Computed values

EAM (force field) run on MgPt₂Ti₂ in P4/mbm (remark: doubtful: it relaxed to a cell whose proportions differ from the given one's by over 8%; without LO-TO splitting) finished: highest-frequency Γ mode without LO–TO splitting = 257 cm⁻¹
HSE06 run on KNaO₂Zn in C2/c, (110) slab, thickness t = 9.7 Å finished: avg. NN distance rNN = 2.154 Å, height difference between the highest and lowest nuclei in the film = 8.454 Å, minimum nearest-neighbour distance = 1.930 Å
r2SCAN+SOC run on Ni₃PtSi₄Y₂ in P-4m2, neutral Pt antisite on the Si site (Pt_{Si}) (site 1 of 3), relative to the pure elements, supercell of 30 atoms (remark: doubtful: it includes the strain energy of another functional's geometry) finished: energy of formation = 0.77 eV
r²SCAN run on Cu₂MgO₈P₂ in P1, neutral P antisite on the Cu site (P_{Cu}) (site 2 of 2), 26-atom supercell finished: cell spin magnetic moment = 0.000 μB, maximum local spin moment = 0.701 μB
r²SCAN run on Ni₂RuW in P4/mmm finished: near-Fermi-level density of states (DOS, window half-width ≈ 0.4 eV) = 0.713 states/eV per atom, GH = 134.5 GPa, E_Hill = 349.1 GPa, C11 = 422.2 GPa, C12 = 263.2 GPa, C13 = 207.0 GPa
HSE06 run on CaGeZn in P31m, neutral Ca antisite on the Ge site (Ca_{Ge}) (3-fold site), relative to the pure elements, supercell of 27 atoms (remark: doubtful: it includes the strain energy of another functional's geometry) finished: energy of formation = 4.55 eV
HSE12s run on Mo₂Se₅TeV in Cm, 2D form, 2-layer-thick film finished: maximum local spin moment = 1.628 μB
SevenNet-l3i5 (machine-learned potential) run on HfMn₂Ta in Fm-3m finished: cell volume per atom = 15.1 Å^3/atom
rev-vdW-DF2 run on Br₂CdFTl in P2₁/m finished: calculated smallest valence-to-conduction band gap at the same k-point = 3.064 eV
PBEsol run on GaRhSr in P4/nmm finished: cell volume per atom = 23.2 Å^3/atom
PET-MAD-S 1.6 (machine-learned potential) run on As3Se2 in R-3m, P substituting for As (3-fold site), 1 in 21 (remark: doubtful: it includes the strain energy of another functional's geometry) finished: energy of substitution = 0.13 eV
PET-OMAD-S (machine-learned potential) run on Y3Sn7 in Cmmm, (100) surface, 6.5 Å film (remark: doubtful: the cells may differ in a second way, such as a distortion that only some of them made, so their differences needn't come from the stated change) finished: γ_surf = 0.93 J m⁻²
PBEsol run on MgPt2Al in P4/mmm finished: ΔHf = -0.96 eV atom⁻¹
PBEsol run on L12 GaPu₃, (111) slab, thickness t = 7.7 Å (remark: not the ground state) finished: γ_surf = 1.29 J m⁻²
PBEsol run on Hf₅In in P-62m, (10-10) slab, thickness t = 9.4 Å finished: γ_surf = 2.24 J m⁻²
rVV10 run on arsenic triselenide in C2/m, Au dopant on an As site (Au_{As}) (6-fold site), 1 out of 12 finished: calculated largest spacing between adjacent energy levels near the Fermi level = 0.493 eV, calculated HOMO-LUMO energy gap ΔEHL = 0.493 eV [experiment: undoped As2Se3 (amorphous): optical gap 1.8 eV (approximate)]